First-principles data

r2SCAN+rVV10 run on polar orthorhombic (Pca21) Hf0.5Zr0.5O2 with Al on 3.12% of the cation sites, Y on 3.12% of the cation sites and compensating vacancies on 1.56% of the O sites, stress-free, one quasi-random Hf15Zr15AlYO63 cell finished: V/N_cation = 33.69 Å^3, mean displacement of the anions along the polar axis from the cubic fluorite positions = 0.252 angstrom